First-principles data

compound	space group	functional	result
Ca$_{11}$ZrC$_{24}$	C2/m	r²SCANh	volume per atom 15.7 Å³/atom
Zn$_3$GaS$_4$Br	I-4	HSE06	computed min. direct gap 2.53 eV